Computed values

Calculations on the (110) surface of MgFe4Rh5 (P4/mmm) (8.4 Å film) with DFT-r2SCAN yield a net magnetization of 1.78 μ_B/atom.
With DFT-HSE06, we obtain for IrCo3Ni2(11-20) surface (P3m1) (film thickness 6.4 Å) (remark: doubtful: the run may have ended in a false, metastable or unconverged electronic or spin state) a net magnetization of 1.42 μ_B/atom.
Calculations on Cr4SnS8(001) surface (F-43m) (film thickness 15.0 Å) with DFT (LDA) yield a net magnetization of 0.89 μ_B/atom.
With DFT (LDA), we obtain for Mg2Sc2Co(110) surface (I4/mmm) (film thickness 8.8 Å) a net magnetization of 0.00 μ_B/atom.
With GAM, we obtain for RuNi2Cu(11-20) surface (R3m) (film thickness 5.1 Å) (remark: doubtful) a net magnetization of 0.69 μ_B/atom.
With DFT-HSE06, we obtain for Fe3AlGe (R-3m) a net magnetization of 1.43 μ_B/atom.
With DFT-PBEsol, we obtain for Y2MnSe2S2 (Imma) a net magnetization of 0.71 μ_B/atom.
Calculations on CoCu2 (P2/m) with DFT-r2SCAN yield a net magnetization of 0.60 μ_B/atom.
Calculations on YFeB (P4/nmm) with DFT-HSE06 yield a net magnetization of 0.57 μ_B/atom.
With TASK, we obtain for CrPd2Au6(100) surface (C2/m) (film thickness 11.5 Å) (remark: not the ground state) a net magnetization of 0.49 μ_B/atom.
With DFT (LDA), we obtain for a sheet of VCl3 (C2/m) (2 monolayers) a net magnetization of 0.50 μ_B/atom.
Calculations on the (100) surface of La2FeAlO6 (I4/m) (10.8 Å film) with DFT-r2SCAN (remark: not the ground state) yield a net magnetization of 0.50 μ_B/atom.